First-principles data

- PbSnSeS2, nanosheet: LDA (remark: doubtful: it includes the strain energy of another functional's geometry) mixing enthalpy ΔH_mix with respect to PbSnSe3 and PbSnS3 in the same 2D structure 6.424 meV/atom